First-principles data

With r²SCAN, we obtain for In3N (space group Imm2) a volume of 21.5 Å³ per atom.

Calculations on La5CSb3(11-20) surface (space group P6_3/mcm) with r²SCAN yield a work function of 3.41 eV.

Calculations on a neutral O vacancy in Mn8Sb16O33 (space group P1) with r2SCAN+U yield a change of the net moment by a vacancy of 2 μB.

Calculations on RuNbO4 (space group P2_1/c) with r2SCANh yield a net magnetic moment of 0.00 μB per atom.

Calculations on BiV3O9 (space group C2221) with r2SCAN+rVV10 yield a net magnetic moment of 0.00 μB per atom.

With r2SCAN+rVV10, we obtain for RaHfS3 (space group Pnma) a formation energy of -2.11 eV per atom.

Calculations on P on S's site in CdBe3S4 (space group I-42m) with r2SCAN+rVV10, against HSE06's band edges yield a defect's acceptor level, above the valence-band top of 1.58 eV, a defect's deepest level, from the nearer band edge of 1.58 eV, a peak energy of the acceptor's emission of 2.09 eV and a defect's classical barrier to capture of 2.52 eV.

With r²SCAN, we obtain for PbScHf3Ta2Sb3S18 (space group P321) a volume of 27.3 Å³ per atom.

Calculations on CsThPa2O3N3(001) surface (space group C2/m) with r2SCAN+rVV10 yield an ionization potential of 0.86 eV.

Calculations on the (10-14) surface of PbB2O4 (space group R3c) with r²SCAN yield a surface energy of 0.27 J/m².

As measured, TiS2 (CdI2 type, P-3m1) has a cohesive energy of 326.2 kcal/mol. As measured, TiS2 (P-3m1) has a density of 3.22 g/cm³ (293 K). With r2SCAN+rVV10, we obtain for TiS2 (titanium disulphide) (space group C2/m) a density of 2.60 g/cm³, an energy above competing phases of 63 meV/atom and a cohesive energy of 5.14 eV/atom.

With HSE06, we obtain for ZnAl4As2Se4 (space group C222) a calculated band gap of 2.62 eV.